Simulation summary

Q: What does RPA@r²SCAN give for MgCd2Hf3N6 in P31m?
A: The energy of mixing from MgHfN2 and CdHfN2 in the P3m1 structure is 2.511 meV/atom.